Simulation summary

We ran AK13 on rhombohedral Be4Mg3Se2Te5 in #160 and found that its electron effective mass is 0.44 mₑ.
We ran LDA+U on tetragonal YLuPAsO8 in #119 and found that its electron effective mass is 0.58 mₑ.
When tetragonal scandium tantalate (ScTaO4) in #119 is calculated with r2SCAN meta-GGA, the electron effective mass is 0.51 mₑ.
We ran HSE06+D3(BJ) on rhombohedral As2S2Se in #160 and found that its electron effective mass is 0.23 mₑ.
We ran r2SCAN+rVV10 on trigonal HgMg3STe3 in #156 and found that its electron effective mass is 0.14 mₑ.
We ran mBJ on trigonal PbGeTeO6 in #149 and found that its electron effective mass is 0.51 mₑ.
We ran HSE06 hybrid DFT on orthorhombic K2CuBi in #63 and found that its electron effective mass is 0.18 mₑ.
When rhombohedral RbLaO2 in #166 is calculated with r2SCAN+D3(BJ), the electron effective mass is 0.67 mₑ.